{"compound": "ScInGa2N4", "space_group": "No. 1", "method": "GGA-PBEsol", "InGaN2–ScGaN2 mixing energy (Cm endmembers as reference) [meV per atom]": 6.743}
{"compound": "Sc3InGa4N8", "space_group": "No. 1", "method": "GGA-PBEsol", "InGaN2–ScGaN2 mixing energy (Cm endmembers as reference) [meV per atom]": 11.70}